First-principles data

GFN1-xTB (tight binding) gives ordered WS₁.₇₅Te₀.₂₅ (P3m1, trigonal) ([112̄0] axis strained uniaxially by +3%) an elastic strain energy of 9.151 meV/atom and a uniaxial stress σ (positive in tension) of 5.420 GPa.
B3LYP predicts that O₄SiTi (Cmmm, orthorhombic) has a calculated Eg^dir of 2.994 eV.